Simulation summary

compound; space group; case; method; result
BaSr4Zn; P4/mmm; aluminum on the zinc site, sublattice concentration 1/4; r2SCAN meta-GGA; DOS within ~0.4 eV of E_F 1.142 states/eV per atom
TiNbFe4; F-43m; copper on the iron site, sublattice concentration 1/16; DFT-LDA; "DOS within ~0.4 eV of E_F 1.387 states/eV per atom; spin polarization P close to the Fermi level -6.89 %"
RhPd2Cu5; I4/mmm; neutral Rh-on-Pd antisite, 32-atom cell; DFT (PBEsol); DOS within ~0.4 eV of E_F 0.982 states/eV per atom
CoPt4; I4/mmm; copper on the cobalt site, sublattice concentration 1/5; SOGGA; "DOS within ~0.4 eV of E_F 1.282 states/eV per atom; spin polarization P close to the Fermi level -17.18 %; total spin moment per cell 12.69 μB; largest local magnetic moment (spin contribution) 2.003 μB"